Calculated properties

Compound; Case; Functional; Remark; Core-level Zr 3d5/2 binding energy (from the vacuum level of the adsorbate-free surface, calibrated to one measured line) [eV]
bare monoclinic ZrO2(-111); "surface Zr atom (bonded to 6 O, and to O of the adsorbate; 1.0 Å below the adsorbate-free surface's top heavy atom; one of 2 alike) beside intact adsorbed acetylacetone (enol), coverage 0.75 per nm²"; PBEsol ΔSCF on r2SCAN+rVV10 geometries; "its lab check passed, but had no case like this; its calibration, in a metal, may not carry over; at best metastable, as a reacted form is lower; less sure for a transition metal in a compound"; 186.46